Simulation summary

InGa3PSb3 (P3m1, trigonal) (uniaxial [0001] strain of +2%, laterally clamped) was studied in r2SCAN+rVV10, where its ΔE vs. the undeformed cell equals 4.366 meV per atom and its axial stress under uniaxial loading (tensile positive) equals 2.471 GPa.